Compound, Symmetry, Case, Theory, Result
Ba₃YFe₂O₈, P3̄m1, -, r2SCAN, Curie temperature 101 K; magnetic ordering temperature in the mean-field approximation 135 K; Weiss constant θ 135 K; spin wave (SW) bandwidth WSW 28 meV
FrFeTe₂, Immm, -, r2SCAN+rVV10, "n(Fe 3d) per atom summed over filled states 6.5; iron 3d band centre (filled states only, valence band top at zero) -3.63 eV; n(Te 5s) per atom summed over filled states 1.9; tellurium 5s band centre (filled states only, valence band top at zero) -10.78 eV; n(Te 5p) per atom summed over filled states 4.8; tellurium 5p band centre (filled states only, valence band top at zero) -2.05 eV"
Ti₂Pd₃Au₆, C2/m, -, r2SCAN, Fermi-level density of states 0.44 per eV per atom
TiMnGa, P6₃/mmc, -, r2SCAN, d ln M/d ln V 1.02; bulk modulus 106 GPa
Sr₂Mg₃Si₄, C2/m, -, r2SCAN, σ_abs/V for a small spherical nanoparticle in water at λ = 400–700 nm 11 μm²/μm³; σ_abs/V for a small spherical nanoparticle in water at λ = 700–1350 nm 6.1 μm²/μm³
Ti₄GaC₂, Cmcm, -, r2SCAN, elastic constant C11 350 GPa; elastic constant C12 115 GPa; elastic constant C13 97.8 GPa; elastic constant C22 298 GPa; elastic constant C23 116 GPa; elastic constant C33 306 GPa
BaSrSnBr₆, P4₂nm, 119Sn Mössbauer spectrum, r2SCAN+rVV10, Sn isomer shift relative to CaSnO₃ or SnO₂ 4.25 mm/s; Sn quadrupole splitting 0.12 mm/s; Vzz(Sn) -1.40 ×10²¹ V/m²; asymmetry parameter of the electric field gradient at Sn 0.51
BaMgMnTe3, Cmcm, -, r2SCAN+rVV10, volume per atom 30.9 Å³/atom